Calculated properties

Formula; System; Method; Remark; Zn 2p3/2 binding energy (referenced to the vacuum level of the adsorbate-free surface, calibrated to one measured line) [eV]
fluorinated wurtzite ZnO(0001), with 5.6 bridging F per nm²; "surface Zn atom (bonded to 3 O and F; 1.2 Å below the adsorbate-free surface's top heavy atom; one of 4 alike) beside reacted acetic acid (split into C2H3O2 (on Zn) and H (on F)), areal coverage of 0.92 per square nanometer"; HSE06 ΔSCF on r2SCAN+rVV10 geometries; "its lab check passed, but had no case like this; the slab has an unscreened polarization field; the slab's own field lowers the top's lines by roughly 0.2 eV against the substrate's; its calibration, in a metal, may not carry over; other products may be lower"; 1027.32